Calculated properties

Compound & Symmetry & System & Functional & Result \\
\hline
Mn6IrPt & P-6m2 & under +1% of biaxial strain in the (0001) plane & revPBE & density of states within about 0.4 eV of the Fermi energy 0.922 states/eV per atom \\
full-Heusler Co$_2$FeSi & - & neutral Vac$_\text{Co}$, 32-site supercell & DFT-LDA & total magnetization of the cell 38.06 μB; max. atomic spin moment m$_s$ 2.741 μB \\